Simulation summary

orthorhombic CaRh2Si(110) surface in Pnma by DFT-r2SCAN → surface energy σ 1.30 J/m^2